When the gas-phase dissociation BH2(NH2)⁺ → BH2⁺ + NH2 is calculated with ωB97M-V//ωB97X-D3(BJ) (remark: not checked against measurements), the energy of dissociation at 0 K is 3.84 eV.

When gas-phase elimination of an atomic chlorine anion from WOCl⁻ to leave WO is calculated with ωB97M-V//ωB97X-D3(BJ) (remark: not checked against measurements; a ground state's spin is unsure), the energy of dissociation at 0 K is 2.81 eV.

We ran ωB97M-V//ωB97X-D3(BJ) on the gas-phase dissociation Si(CH2Ph)F3⁻ → SiF3 + CH2Ph⁻ (remark: not checked against measurements; the ion is at best metastable) and found that its energy of dissociation at 0 K is 2.33 eV.

When the gas-phase fragmentation of the rearranged WH₃⁺ cation to H⁺ and neutral WH₂ is calculated with ωB97M-V//ωB97X-D3(BJ) (remark: not checked against measurements; a ground state's spin is unsure), the energy of dissociation at 0 K is 7.76 eV.

When the gas-phase dissociation [(InH3)2]⁻ (rearranged) → InH3⁻ + InH3 is calculated with ωB97M-V//ωB97X-D3(BJ) (remark: not checked against measurements), the energy of dissociation at 0 K is 1.32 eV.

When the gas-phase dissociation Et2O⁺ → CH3CH2OCH2 + CH3⁺ (parent molecule: diethyl ether) is calculated with ωB97M-V//ωB97X-D3(BJ) (remark: not checked against measurements), the energy of dissociation at 0 K is 4.06 eV.

When the gas-phase dissociation GeMe3Cl⁻ (in loosely held pieces) → GeMe3⁻ + Cl is calculated with ωB97M-V//ωB97X-D3(BJ) (remark: not checked against measurements; the ion is at best metastable; a dipole-bound anion wouldn't show in this basis), the energy of dissociation at 0 K is 2.86 eV.

When the gas-phase reaction BH(CO)⁻ → BH⁻ + CO is calculated with ωB97M-V//ωB97X-D3(BJ) (remark: not checked against measurements), the energy of dissociation at 0 K is 2.84 eV.

We ran ωB97M-V//ωB97X-D3(BJ) on the gas-phase dissociation GaCl2(dmp)⁺ → GaCl2⁺ + dmp (dmp: 3-dimethylaminopropyl) (remark: not checked against measurements) and found that its energy of dissociation at 0 K is 3.76 eV.

We ran ωB97M-V//ωB97X-D3(BJ) on the gas-phase dissociation InMe3(PMe3)⁺ → InMe2(PMe3) + CH3⁺ (remark: not checked against measurements) and found that its energy of dissociation at 0 K is 5.36 eV.

When the gas-phase dissociation ReBr3⁺ → ReBr2 + Br⁺ is calculated with ωB97M-V//ωB97X-D3(BJ) (remark: not checked against measurements), the energy of dissociation at 0 K is 6.25 eV.

When the gas-phase dissociation SbHMe⁺ → SbH + CH3⁺ is calculated with ωB97M-V//ωB97X-D3(BJ) (remark: not checked against measurements), the energy of dissociation at 0 K is 3.97 eV.

We ran ωB97M-V//ωB97X-D3(BJ) on the gas-phase dissociation Sn(allyl)2⁺ (rearranged) → Sn(allyl) + allyl⁺ (remark: not checked against measurements) and found that its energy of dissociation at 0 K is 2.66 eV.

We ran ωB97M-V//ωB97X-D3(BJ) on the gas-phase dissociation Co(O)H2⁺ (rearranged) → Co(O)H⁺ (rearranged) + H (remark: not checked against measurements; unsure, as CCSD(T) disagrees; the double hybrid and the other functionals disagree) and found that its energy of dissociation at 0 K is 3.71 eV.

When the gas-phase dissociation GeMeBr3⁻ → GeMeBr2⁻ + Br is calculated with ωB97M-V//ωB97X-D3(BJ) (remark: not checked against measurements), the energy of dissociation at 0 K is 1.85 eV.

When the gas-phase dissociation V(NEtMe)2⁻ → V(NEtMe)⁻ + NEtMe is calculated with ωB97M-V//ωB97X-D3(BJ) (remark: not checked against measurements), the energy of dissociation at 0 K is 2.85 eV.

We ran ωB97M-V//ωB97X-D3(BJ) on the gas-phase dissociation P(OMe)⁺ → P + OCH3⁺ (rearranged) (remark: not checked against measurements) and found that its energy of dissociation at 0 K is 2.69 eV.

We ran ωB97M-V//ωB97X-D3(BJ) on the gas-phase dissociation GaMe2(CF3)⁻ → GaMe(CF3)⁻ + CH3 (remark: not checked against measurements) and found that its energy of dissociation at 0 K is 1.95 eV.

When the gas-phase dissociation MoCp(NH2)⁻ → Mo(NH2)⁻ + Cp is calculated with ωB97M-V//ωB97X-D3(BJ) (remark: not checked against measurements), the energy of dissociation at 0 K is 3.63 eV.

We ran ωB97M-V//ωB97X-D3(BJ) on the gas-phase dissociation As(tBu)Cl2⁺ → As(tBu)Cl + Cl⁺ (remark: not checked against measurements) and found that its energy of dissociation at 0 K is 7.55 eV.

When the gas-phase dissociation RuH2(CO)2⁻ → RuH2(CO)⁻ + CO is calculated with ωB97M-V//ωB97X-D3(BJ) (remark: not checked against measurements), the energy of dissociation at 0 K is 1.98 eV.

When the gas-phase dissociation GaMe(OSiH3)⁺ → Ga(OSiH3)⁺ + CH3 is calculated with ωB97M-V//ωB97X-D3(BJ) (remark: not checked against measurements), the energy of dissociation at 0 K is 3.83 eV.

We ran ωB97M-V//ωB97X-D3(BJ) on the gas-phase dissociation Ti(NMe2)(OH)2⁺ → Ti(NMe2)(OH) + OH⁺ (remark: not checked against measurements) and found that its energy of dissociation at 0 K is 11.60 eV.

When the gas-phase dissociation Sr(C5Me5)2⁻ → Sr(C5Me5)⁻ + C5Me5 is calculated with ωB97M-V//ωB97X-D3(BJ) (remark: not checked against measurements; more diffuse functions might bind the anion more), the energy of dissociation at 0 K is 2.78 eV.